Relaxed structures from a DFT study of C on Si's site near the interface of SiO2 on the polar faces of 4H-SiC (model 3)

They can include metastable forms and reference structures, such as a clean host or a free molecule. Learned potentials proposed many of the starting structures, and made any amorphous part.

A periodic cell (C92H8O62Si118, charge +4), relaxed in r2SCAN:
280
Lattice="11.0972 0 0 -0.4268 11.089 0 -0.2774 0.1456 26.3739" pbc="T T T"
C 8.019 0.802 0.635
C 7.114 3.776 0.638
C 4.103 4.522 0.586
C 3.269 7.516 0.564
C 5.504 9.663 0.648
C 0.021 0.05 0.722
C 5.019 1.542 0.667
C 1.972 2.145 0.69
C 10.124 3.009 0.7
C 1.153 5.215 0.718
C 6.298 6.721 0.731
C 9.286 5.968 0.756
C 0.322 8.174 0.758
C 8.498 8.987 0.778
C 2.418 10.451 0.781
Si 3.722 2.785 1.218
Si 9.735 1.269 1.258
Si 6.729 2.046 1.279
Si 0.687 3.518 1.336
Si 8.819 4.252 1.29
Si 5.834 4.998 1.28
Si 2.855 5.761 1.256
Si -0.129 6.456 1.347
Si 8.009 7.211 1.313
Si 5.005 7.962 1.278
Si 7.161 10.202 1.341
Si 4.2 10.906 1.268
Si 2 8.654 1.363
Si 10.199 9.44 1.391
Si 1.559 0.539 1.626
C 3.71 2.761 3.141
C 9.72 1.271 3.18
C 6.717 2.021 3.174
C 0.744 3.489 3.208
C 8.846 4.232 3.188
C 5.848 4.981 3.173
C 2.874 5.737 3.163
C -0.105 6.456 3.228
C 8.009 7.213 3.203
C 5.002 7.944 3.177
C 2.029 8.676 3.237
C 7.16 10.161 3.216
C 4.16 10.891 3.179
C 10.168 9.422 3.264
C 1.603 0.539 3.399
Si 6.293 0.298 3.83
Si 8.423 2.508 3.821
Si 5.429 3.257 3.803
Si 2.454 4.006 3.819
Si 10.546 4.737 3.847
Si 7.562 5.474 3.82
Si 4.576 6.218 3.818
Si 6.713 8.431 3.831
Si 3.738 9.17 3.846
Si 3.338 1.049 3.871
Si 0.29 1.791 3.904
Si 1.598 6.943 3.86
Si 9.709 7.692 3.866
Si 0.75 9.88 3.944
Si 8.863 10.649 3.861
C 6.294 0.281 5.726
C 8.43 2.5 5.721
C 5.434 3.244 5.704
C 2.456 3.99 5.721
C 10.568 4.728 5.739
C 7.572 5.464 5.718
C 4.581 6.206 5.715
C 6.716 8.415 5.728
C 3.733 9.162 5.742
C 3.322 1.034 5.758
C 0.314 1.777 5.778
C 1.605 6.943 5.75
C 9.714 7.683 5.756
C 0.754 9.89 5.812
C 8.863 10.635 5.753
Si 6.717 2.007 6.339
Si 8.859 4.229 6.347
Si 5.861 4.97 6.34
Si 1.607 0.54 6.404
Si 9.706 1.271 6.379
Si 3.737 2.759 6.363
Si 0.755 3.502 6.382
Si 2.885 5.708 6.37
Si -0.098 6.453 6.383
Si 8.003 7.186 6.36
Si 5.01 7.922 6.363
Si 2.039 8.656 6.407
Si 10.138 9.401 6.41
Si 7.15 10.134 6.362
Si 4.166 10.88 6.374
C 6.714 1.999 8.223
C 3.727 2.753 8.247
C 8.868 4.23 8.231
C 5.856 4.966 8.229
C 8.008 7.184 8.246
C 1.6 0.536 8.298
C 9.712 1.261 8.256
C 0.758 3.495 8.273
C 2.877 5.705 8.263
C -0.094 6.456 8.276
C 5.003 7.914 8.254
C 2.03 8.655 8.297
C 10.14 9.4 8.302
C 7.151 10.12 8.252
C 4.156 10.873 8.259
Si 7.155 3.729 8.832
Si 8.005 0.758 8.863
Si 5 1.512 8.873
Si 2.039 2.258 8.929
Si 10.146 2.981 8.879
Si 4.15 4.463 8.892
Si 1.18 5.216 8.921
Si 9.299 5.958 8.884
Si 6.307 6.689 8.869
Si 3.304 7.413 8.929
Si 8.441 8.892 8.925
Si 5.441 9.633 8.885
Si 2.455 10.377 8.924
Si 10.561 11.123 8.939
Si 0.329 8.173 8.953
C 7.995 0.745 10.734
C 7.156 3.731 10.693
C 6.31 6.692 10.746
C 4.983 1.512 10.758
C 2.037 2.261 10.84
C 10.143 2.968 10.759
C 4.135 4.462 10.787
C 1.169 5.216 10.822
C 9.312 5.962 10.77
C 3.288 7.406 10.839
C 8.449 8.88 10.838
C 5.433 9.627 10.768
C 2.444 10.379 10.818
C 0.328 8.186 10.873
C 10.55 11.129 10.85
Si 6.709 2.005 11.292
Si 8.865 4.23 11.325
Si 5.862 4.964 11.314
Si 9.651 1.274 11.446
Si 0.727 3.495 11.44
Si 5.01 7.901 11.403
Si 7.139 10.118 11.4
Si 4.155 10.872 11.406
Si 1.596 0.535 11.468
Si 3.749 2.756 11.496
Si 2.861 5.676 11.501
Si -0.098 6.458 11.488
Si 8.008 7.139 11.455
Si 2.037 8.673 11.517
Si 10.136 9.416 11.54
C 6.713 1.97 13.097
C 8.907 4.225 13.142
C 5.859 4.952 13.122
C 0.704 3.483 13.316
C 5.025 7.855 13.268
C 7.135 10.081 13.266
C 4.182 10.854 13.281
C 1.604 0.55 13.352
C 9.607 1.271 13.361
C -0.064 6.458 13.402
C 8.025 7.079 13.379
C 3.791 2.742 13.481
C 2.867 5.634 13.459
C 2.076 8.686 13.451
C 10.148 9.432 13.497
Si 6.31 0.308 13.786
Si 0.23 1.762 13.879
Si 8.265 2.64 13.89
Si 5.642 3.277 13.919
Si 10.505 4.734 13.923
Si 7.523 5.241 13.912
Si 4.638 6.117 13.878
Si 6.729 8.332 13.873
Si 3.353 0.984 13.967
Si 3.848 9.137 13.986
Si 8.761 10.64 14.03
Si 2.375 3.873 14.099
Si 1.651 6.959 14.071
Si 9.706 7.657 14.053
Si 0.797 9.955 14.107
C 7.154 3.712 15.127
O 6.422 0.533 15.39
O 0.092 1.779 15.487
O 10.197 4.787 15.539
O 4.94 5.945 15.464
H 9.691 7.624 15.533
O 6.695 8.248 15.492
O 3.411 0.763 15.591
O 4.218 9.142 15.605
O 8.434 10.663 15.648
O 2.021 3.554 15.715
O 1.788 7.119 15.704
O 1.011 10.168 15.764
H 7.159 3.709 16.212
Si 5.54 8.749 16.519
Si 7.09 11.113 16.474
Si 2.367 0.112 16.638
Si 0.982 2.568 16.583
Si 10.492 4.82 17.136
Si 4.783 6.021 17.066
Si 1.933 6.566 17.226
O 6.284 9.958 17.3
O 7.886 1.265 17.406
O 1.686 1.359 17.399
O 3.254 5.686 17.407
O -0.074 3.338 17.532
O 0.643 5.723 17.52
O 5.145 7.545 17.516
O 5.697 4.928 17.775
O 2.808 10.415 17.836
O 9.32 5.526 18.004
O 1.976 7.621 18.46
Si 7.627 1.716 18.921
O 7.151 3.253 19.041
C 2.695 9.963 19.033
Si 5.842 4.193 19.214
O 10.565 7.708 19.255
Si 9.6 6.372 19.389
O 1.52 9.739 19.545
O 6.502 0.772 19.612
O 4.529 3.37 19.62
Si 0.978 8.117 19.638
O 3.791 9.581 19.575
O 9.03 1.535 19.709
O 8.18 6.922 19.907
O 3.149 1.114 20.076
O 6.105 5.334 20.326
O 10.344 5.318 20.377
O 5.801 7.975 20.45
Si 3.887 2.35 20.74
Si 6.801 6.723 20.726
Si 4.675 9.02 20.921
Si 6.24 0.729 21.219
O 1.211 7.729 21.187
Si 9.079 1.66 21.311
O 5.349 10.305 21.594
O 5.132 1.796 21.665
O 9.421 3.175 21.706
O 3.009 3.237 21.779
Si 10.306 4.514 21.782
O 7.644 1.161 21.921
O 3.644 8.304 21.904
O 10.171 0.67 21.973
O 2.726 5.833 22.09
O 7.163 6.623 22.307
Si 2.37 7.388 22.28
O 0.664 4.203 22.38
Si 2.254 4.364 22.598
O 9.56 5.471 22.831
O 8.734 9.65 23.224
Si 8.205 6.068 23.4
Si 9.5 11.066 23.392
O 1.997 7.685 23.865
O -0.127 10.992 24.094
O 2.594 4.308 24.215
O 8.703 7.3 24.317
Si 8.073 8.755 24.393
O 9.059 0.834 24.454
O 7.543 5.066 24.458
O 6.465 8.65 24.515
O 7.219 2.493 24.624
O 5.171 4.025 24.618
O 5.958 11.149 24.639
O 4.09 6.428 24.744
O 3.966 9.143 24.664
Si 3.181 7.758 25.013
Si 7.607 1.03 25.134
Si 6.692 3.901 25.14
Si 3.865 4.842 25.072
Si 5.394 9.712 25.151
Si 0.771 0.38 25.532
O 1.409 1.948 25.713
O 8.555 9.453 25.776
O 1.781 10.644 25.789
H 4.745 1.669 25.942
H 9.881 3.18 25.974
H 0.825 5.347 25.993
H 9.038 6.139 26.039
H 6.042 6.864 26.009
H 0.035 8.327 26.033

A periodic cell (C92H8O62Si118), relaxed in r2SCAN:
280
Lattice="11.0972 0 0 -0.4268 11.089 0 -0.2774 0.1456 26.3739" pbc="T T T"
C 4.115 4.484 0.585
C 3.259 7.482 0.596
C 0.018 0.048 0.729
C 8.012 0.776 0.659
C 5.017 1.517 0.687
C 1.944 2.179 0.735
C 10.116 3.007 0.717
C 7.126 3.748 0.686
C 1.143 5.217 0.732
C 5.498 9.631 0.674
C 9.287 5.963 0.795
C 6.299 6.698 0.752
C 0.32 8.168 0.781
C 8.495 8.968 0.814
C 2.395 10.405 0.818
Si 3.703 2.744 1.219
Si 9.754 1.258 1.257
Si 6.724 2.016 1.305
Si 0.713 3.493 1.321
Si 8.839 4.237 1.317
Si 5.84 4.97 1.294
Si 2.856 5.731 1.252
Si 8.016 7.195 1.342
Si 5.002 7.932 1.299
Si 4.174 10.875 1.264
Si -0.115 6.453 1.36
Si 2.014 8.656 1.367
Si 10.214 9.44 1.392
Si 7.162 10.173 1.361
Si 1.608 0.539 1.599
C 9.72 1.274 3.186
C 6.719 2.016 3.193
C 3.715 2.759 3.151
C 0.739 3.498 3.216
C 8.848 4.234 3.211
C 5.851 4.977 3.186
C 2.878 5.727 3.166
C -0.103 6.459 3.244
C 8.007 7.213 3.226
C 5.003 7.938 3.193
C 7.158 10.16 3.233
C 4.159 10.885 3.184
C 2.031 8.667 3.252
C 10.168 9.425 3.271
C 1.605 0.542 3.392
Si 6.293 0.295 3.839
Si 8.432 2.507 3.828
Si 5.43 3.253 3.809
Si 2.452 3.999 3.815
Si 7.57 5.473 3.83
Si 4.577 6.212 3.823
Si 6.717 8.43 3.843
Si 3.336 1.046 3.87
Si 0.303 1.792 3.891
Si 10.559 4.735 3.851
Si 1.605 6.943 3.86
Si 9.719 7.696 3.87
Si 3.736 9.168 3.851
Si 0.759 9.887 3.933
Si 8.872 10.652 3.862
C 6.299 0.297 5.733
C 8.435 2.515 5.728
C 5.44 3.26 5.711
C 2.461 4.004 5.722
C 10.571 4.744 5.746
C 7.576 5.479 5.727
C 4.585 6.22 5.721
C 6.72 8.432 5.737
C 3.738 9.177 5.748
C 3.327 1.049 5.759
C 0.319 1.792 5.773
C 1.611 6.955 5.754
C 9.718 7.7 5.762
C 0.759 9.906 5.808
C 8.867 10.652 5.756
Si 6.723 2.027 6.342
Si 8.863 4.248 6.35
Si 5.865 4.988 6.342
Si 1.609 0.558 6.394
Si 9.713 1.289 6.376
Si 3.74 2.778 6.359
Si 0.757 3.518 6.375
Si 2.887 5.725 6.367
Si -0.096 6.47 6.38
Si 8.007 7.205 6.362
Si 5.013 7.941 6.364
Si 2.04 8.675 6.401
Si 10.142 9.421 6.405
Si 7.155 10.153 6.364
Si 4.17 10.899 6.375
C 6.725 2.029 8.226
C 3.738 2.782 8.243
C 8.874 4.258 8.232
C 5.866 4.996 8.229
C 8.017 7.213 8.247
C 1.609 0.565 8.289
C 9.721 1.289 8.253
C 0.766 3.523 8.265
C 2.887 5.734 8.258
C -0.087 6.486 8.27
C 5.014 7.944 8.254
C 2.039 8.686 8.291
C 10.149 9.43 8.297
C 7.161 10.15 8.253
C 4.167 10.902 8.257
Si 7.159 3.765 8.831
Si 10.995 0.069 8.927
Si 8.013 0.794 8.858
Si 5.009 1.548 8.865
Si 2.045 2.293 8.912
Si 10.15 3.014 8.868
Si 4.158 4.5 8.881
Si 1.184 5.251 8.903
Si 9.303 5.99 8.876
Si 6.312 6.723 8.866
Si 3.312 7.451 8.915
Si 0.334 8.207 8.939
Si 8.448 8.927 8.917
Si 5.449 9.668 8.88
Si 2.462 10.415 8.91
C 8.011 0.787 10.731
C 5.004 1.552 10.749
C 10.155 3.01 10.747
C 7.165 3.775 10.696
C 6.323 6.733 10.746
C -0.103 0.082 10.843
C 2.053 2.305 10.822
C 4.154 4.507 10.776
C 1.182 5.261 10.801
C 9.324 6.001 10.761
C 3.307 7.454 10.824
C 8.464 8.923 10.833
C 5.45 9.668 10.767
C 2.464 10.428 10.806
C 0.344 8.227 10.861
Si 6.731 2.042 11.28
Si 8.886 4.265 11.306
Si 5.88 5.006 11.313
Si 1.617 0.579 11.442
Si 9.675 1.312 11.423
Si 0.747 3.536 11.401
Si 8.032 7.177 11.436
Si 5.029 7.938 11.392
Si 7.164 10.157 11.384
Si 4.181 10.912 11.387
Si 3.771 2.796 11.459
Si 2.879 5.724 11.461
Si -0.08 6.496 11.46
Si 2.059 8.721 11.482
Si 10.161 9.455 11.515
C 6.729 2.028 13.091
C 8.914 4.28 13.125
C 5.862 5.02 13.135
C 1.625 0.618 13.341
C 9.627 1.326 13.348
C 0.723 3.548 13.276
C 5.036 7.912 13.27
C 7.155 10.137 13.259
C 4.206 10.914 13.273
C 3.808 2.809 13.44
C 2.874 5.71 13.409
C -0.052 6.512 13.382
C 8.039 7.137 13.363
C 2.096 8.758 13.413
C 10.174 9.486 13.487
Si 6.343 0.364 13.768
Si 0.25 1.833 13.835
Si 6.753 8.38 13.842
Si 3.388 1.056 13.918
Si 8.296 2.684 13.86
Si 5.663 3.33 13.894
Si 10.522 4.782 13.886
Si 7.55 5.293 13.885
Si 4.631 6.172 13.872
Si 2.408 3.954 14.008
Si 1.664 7.03 14.013
Si 9.727 7.705 14.025
Si 3.867 9.195 13.965
Si 8.796 10.688 13.994
Si 0.829 10.017 14.07
C 7.176 3.758 15.112
O 6.469 0.588 15.383
O 0.1 1.939 15.447
O 10.211 4.8 15.505
O 4.783 5.983 15.494
H 9.711 7.668 15.506
O 6.711 8.282 15.466
O 3.485 0.87 15.563
O 2.103 3.691 15.643
O 1.835 7.286 15.629
O 4.235 9.211 15.606
O 8.484 10.707 15.627
O 1.077 10.271 15.744
H 7.197 3.76 16.198
Si 7.141 11.142 16.445
Si 1.035 2.749 16.482
Si 5.569 8.794 16.49
Si 2.395 0.267 16.57
Si 10.504 4.929 17.103
Si 4.648 6.131 17.093
Si 1.807 6.89 17.198
O 1.699 1.525 17.294
O 6.321 9.997 17.272
O 7.952 1.254 17.435
O 0.517 6.03 17.372
O 0.12 3.53 17.526
O 5.202 7.6 17.505
O 3.115 6.009 17.558
O 5.463 4.96 17.823
O 2.653 10.793 18.023
O 9.293 5.313 18.054
O 1.796 8.125 18.252
Si 7.558 1.703 18.916
O 6.947 3.191 18.958
Si 5.655 4.124 19.18
C 2.232 11.105 19.217
O 6.455 0.671 19.541
O 4.367 3.169 19.465
Si 9.657 6.098 19.515
O 10.398 7.443 19.507
O 2.806 1.171 19.723
Si 2.137 8.562 19.747
O 8.893 1.654 19.819
O 3.758 8.745 19.831
O 1.66 10.207 19.917
O 8.138 6.102 20.134
O 10.443 4.856 20.361
O 5.768 5.083 20.468
Si 3.744 2.263 20.626
O 6.094 7.698 20.63
Si 6.792 6.269 20.917
Si 4.831 8.586 21.047
Si 6.132 0.488 21.122
O 1.647 7.918 21.136
O 4.794 1.362 21.433
Si 8.879 1.649 21.431
O 5.377 10.048 21.499
O 2.864 3.082 21.664
O 7.397 1.126 21.914
Si 10.297 4.33 21.856
O 9.979 0.602 21.979
O 9.221 3.11 21.996
O 2.477 5.673 22.11
O 4.014 7.835 22.226
Si 2.496 7.267 22.368
O 7.061 6.113 22.509
O 0.595 3.867 22.562
Si 2.171 4.183 22.648
O 9.704 5.512 22.785
O 8.714 9.585 23.271
Si 9.444 11.021 23.434
Si 8.319 5.876 23.48
O 1.973 7.652 23.884
O -0.172 11.04 24.089
O 2.762 4.109 24.171
O 8.646 7.214 24.313
O 8.968 0.817 24.437
Si 8.039 8.676 24.423
O 6.428 8.57 24.523
O 5.349 4.252 24.594
O 7.946 4.779 24.591
O 5.934 11.057 24.646
O 7.02 2.382 24.667
O 3.993 6.399 24.744
O 3.935 9.112 24.7
Si 3.926 4.815 25.087
Si 3.131 7.744 25.071
Si 7.544 0.964 25.18
Si 6.785 3.86 25.211
Si 5.374 9.638 25.195
Si 0.794 0.391 25.541
O 1.345 1.962 25.688
O 8.522 9.396 25.784
O 1.716 10.541 25.767
H 4.754 1.648 25.962
H 9.868 3.186 25.993
H 0.806 5.36 26.006
H 6.04 6.844 26.03
H 9.046 6.124 26.082
H 0.045 8.325 26.057

A periodic cell (C92H8O62Si118), relaxed in HSE06:
280
Lattice="11.0972 0 0 -0.4268 11.089 0 -0.2774 0.1456 26.3739" pbc="T T T"
C 4.089 4.482 0.582
C 3.266 7.474 0.567
C 8.021 0.791 0.675
C 5.016 1.522 0.71
C 10.118 3.01 0.738
C 7.117 3.765 0.669
C 1.137 5.215 0.749
C 5.496 9.646 0.675
C 0.029 0.052 0.753
C 1.944 2.178 0.76
C 9.283 5.965 0.785
C 6.298 6.707 0.757
C 0.324 8.168 0.796
C 8.505 8.976 0.812
C 2.402 10.408 0.835
Si 3.7 2.746 1.244
Si 9.762 1.262 1.283
Si 6.725 2.028 1.313
Si 8.833 4.241 1.32
Si 5.825 4.978 1.291
Si 2.852 5.733 1.257
Si 8.016 7.201 1.347
Si 4.999 7.938 1.294
Si 4.177 10.882 1.289
Si 0.714 3.493 1.35
Si -0.119 6.452 1.371
Si 2.023 8.651 1.366
Si 10.221 9.443 1.412
Si 7.167 10.181 1.363
Si 1.615 0.537 1.63
C 9.723 1.271 3.206
C 6.721 2.019 3.202
C 3.714 2.757 3.171
C 0.739 3.494 3.239
C 8.845 4.233 3.216
C 5.846 4.974 3.187
C 2.877 5.725 3.174
C 8.008 7.211 3.232
C 5 7.937 3.194
C 7.16 10.158 3.238
C 4.162 10.883 3.203
C -0.106 6.454 3.254
C 2.035 8.66 3.257
C 10.171 9.421 3.288
C 1.608 0.537 3.419
Si 6.296 0.293 3.849
Si 8.433 2.505 3.84
Si 5.429 3.252 3.821
Si 2.452 3.998 3.832
Si 7.565 5.47 3.835
Si 4.575 6.211 3.829
Si 6.715 8.427 3.847
Si 3.339 1.043 3.891
Si 0.305 1.787 3.913
Si 10.557 4.731 3.864
Si 1.605 6.938 3.87
Si 9.719 7.691 3.882
Si 3.737 9.163 3.862
Si 0.764 9.879 3.948
Si 8.874 10.647 3.876
C 6.3 0.288 5.743
C 8.436 2.506 5.739
C 5.44 3.25 5.722
C 2.461 3.995 5.736
C 7.574 5.469 5.733
C 4.585 6.211 5.728
C 6.719 8.422 5.742
C 3.328 1.039 5.777
C 0.32 1.781 5.793
C 10.57 4.734 5.758
C 1.611 6.945 5.764
C 9.718 7.69 5.772
C 3.738 9.167 5.758
C 0.761 9.894 5.822
C 8.867 10.641 5.768
Si 1.611 0.547 6.412
Si 9.713 1.278 6.389
Si 6.722 2.016 6.353
Si 3.74 2.768 6.374
Si 0.758 3.508 6.391
Si 8.862 4.237 6.359
Si 5.864 4.978 6.351
Si 2.887 5.716 6.379
Si -0.096 6.459 6.391
Si 8.006 7.194 6.368
Si 5.013 7.93 6.373
Si 2.041 8.663 6.415
Si 10.143 9.409 6.417
Si 7.155 10.142 6.374
Si 4.171 10.888 6.388
C 6.723 2.011 8.236
C 8.876 4.241 8.24
C 5.865 4.978 8.238
C 1.61 0.547 8.307
C 9.721 1.272 8.265
C 3.736 2.764 8.258
C 0.767 3.506 8.281
C 2.887 5.718 8.271
C -0.085 6.47 8.282
C 8.017 7.197 8.252
C 5.012 7.927 8.263
C 2.04 8.669 8.305
C 10.15 9.414 8.309
C 7.16 10.133 8.263
C 4.165 10.885 8.271
Si 7.161 3.746 8.837
Si 10.996 0.051 8.943
Si 8.013 0.775 8.866
Si 5.006 1.529 8.88
Si 2.045 2.274 8.932
Si 10.151 2.996 8.88
Si 4.156 4.48 8.894
Si 1.185 5.232 8.918
Si 9.304 5.973 8.882
Si 6.312 6.706 8.869
Si 3.31 7.432 8.93
Si 8.449 8.909 8.925
Si 5.448 9.651 8.891
Si 2.461 10.396 8.929
Si 0.335 8.191 8.953
C 8.012 0.763 10.737
C 7.171 3.748 10.699
C 6.324 6.71 10.745
C 4.999 1.527 10.765
C 2.052 2.28 10.846
C 10.157 2.986 10.759
C 4.15 4.478 10.788
C 1.182 5.234 10.816
C 9.326 5.977 10.765
C 3.303 7.428 10.84
C 8.467 8.899 10.839
C 5.447 9.646 10.776
C 2.461 10.401 10.827
C -0.103 0.061 10.858
C 0.345 8.206 10.873
Si 6.73 2.015 11.283
Si 8.891 4.242 11.313
Si 5.882 4.978 11.302
Si 9.675 1.288 11.436
Si 0.745 3.51 11.423
Si 8.032 7.152 11.436
Si 5.03 7.914 11.392
Si 7.164 10.132 11.386
Si 4.176 10.887 11.408
Si 1.617 0.552 11.47
Si 3.768 2.768 11.489
Si 2.878 5.694 11.479
Si -0.079 6.474 11.465
Si 2.057 8.694 11.509
Si 10.163 9.434 11.531
C 6.727 1.994 13.092
C 8.924 4.255 13.136
C 5.868 4.982 13.114
C 0.718 3.518 13.305
C 5.041 7.879 13.264
C 7.155 10.107 13.257
C 4.198 10.88 13.297
C 1.622 0.588 13.367
C 9.621 1.301 13.361
C 2.875 5.67 13.434
C -0.05 6.491 13.378
C 8.04 7.103 13.358
C 3.808 2.773 13.483
C 2.095 8.724 13.451
C 10.175 9.462 13.499
Si 6.338 0.328 13.768
Si 6.756 8.349 13.834
Si 0.247 1.798 13.864
Si 8.293 2.655 13.856
Si 5.663 3.3 13.89
Si 10.528 4.769 13.898
Si 7.547 5.262 13.873
Si 4.645 6.135 13.851
Si 3.377 1.014 13.983
Si 1.662 6.991 14.031
Si 9.726 7.682 14.016
Si 3.873 9.154 13.979
Si 8.791 10.659 13.998
Si 2.397 3.91 14.056
Si 0.832 9.996 14.128
C 7.176 3.731 15.096
O 6.456 0.538 15.381
O 0.084 1.877 15.474
O 10.248 4.881 15.532
O 4.871 5.936 15.457
H 9.704 7.642 15.497
O 6.736 8.253 15.457
O 3.444 0.812 15.616
O 4.252 9.12 15.611
O 8.472 10.669 15.629
O 2.047 3.635 15.687
O 1.777 7.171 15.667
O 1.066 10.241 15.789
H 7.18 3.725 16.18
Si 7.123 11.092 16.439
Si 1 2.664 16.539
Si 5.587 8.728 16.489
Si 2.42 0.178 16.709
Si 10.546 4.943 17.121
Si 4.751 6.027 17.051
Si 1.911 6.766 17.222
O 6.33 9.937 17.274
O 7.912 1.217 17.418
O 1.695 1.475 17.373
O -0.014 3.464 17.518
O 3.223 5.887 17.49
O 5.279 7.5 17.491
O 0.66 5.872 17.557
O 5.529 4.806 17.737
O 9.377 5.635 18.012
O 2.753 10.592 17.994
O 1.905 7.916 18.355
Si 7.62 1.663 18.917
O 7.093 3.186 19.003
Si 5.758 4.087 19.164
Si 9.655 6.471 19.41
O 10.59 7.832 19.367
C 2.65 10.563 19.378
O 6.518 0.706 19.624
O 4.51 3.124 19.566
Si 1.034 8.353 19.648
O 9.012 1.516 19.727
O 3.747 9.796 19.809
O 1.44 9.971 19.77
O 3.095 0.78 19.917
O 8.175 6.893 19.907
O 6.034 5.274 20.23
O 10.377 5.384 20.386
O 5.782 7.925 20.377
Si 3.822 2.085 20.63
Si 6.761 6.66 20.664
Si 4.695 9.023 20.906
O 1.376 7.716 21.108
Si 6.269 0.623 21.231
Si 9.056 1.685 21.326
O 4.98 1.513 21.607
O 2.865 3.011 21.573
O 9.443 3.202 21.64
O 5.567 10.176 21.649
Si 10.33 4.537 21.758
O 7.588 1.272 21.916
O 3.782 8.196 21.937
O 10.111 0.684 22.013
O 2.785 5.714 21.983
O 7.122 6.473 22.242
Si 2.476 7.297 22.224
O 0.69 4.178 22.327
Si 2.297 4.241 22.482
O 9.565 5.445 22.83
O 8.776 9.644 23.262
Si 8.18 6.019 23.371
Si 9.505 11.076 23.449
O 2.059 7.581 23.801
O 2.71 4.168 24.07
O -0.123 11.065 24.117
O 8.656 7.281 24.241
Si 8.08 8.748 24.415
O 9.016 0.807 24.479
O 7.562 5.019 24.451
O 6.475 8.664 24.523
O 5.207 3.994 24.629
O 7.22 2.467 24.66
O 4.073 6.353 24.738
O 3.985 9.077 24.673
O 5.933 11.138 24.683
Si 3.187 7.699 25.019
Si 3.871 4.767 25.063
Si 7.586 1.008 25.198
Si 6.713 3.878 25.187
Si 5.386 9.688 25.193
Si 0.819 0.406 25.575
O 1.358 1.975 25.732
O 8.574 9.39 25.804
O 1.74 10.563 25.801
H 4.744 1.652 25.986
H 9.881 3.175 26.015
H 0.798 5.348 26.026
H 6.046 6.855 26.037
H 9.035 6.131 26.069
H 0.04 8.325 26.073
